Computed values

r²SCAN+rVV10 with HSE06 band edges predicts that tetragonal MnAl (101) on trigonal SrMg2N2 (10-11) (remark: this method failed a lab check: a barrier's change between two metals on one substrate) has an n-type SBH of 2.14 eV and a p-type SBH of 0.80 eV.
r²SCAN+rVV10 with HSE06 band edges gives P42/mnm Ti2N(110) on C2/c Y2GeO5(20-1) (remark: this method failed a lab check: a barrier's change between two metals on one substrate) an n-type SBH of 1.04 eV and a p-type SBH of 4.83 eV.
r²SCAN+rVV10 with HSE06 band edges gives the interface between Sn (100) and Y2Si2O7 (111) (thortveitite structure) an n-type SBH of 2.59 eV.
r²SCAN with HSE06 band edges gives a Ru2Si contact to Si (001), with segregated Ge (remark: this method failed its lab check) an n-type SBH of 0.68 eV and a p-type SBH of 0.44 eV.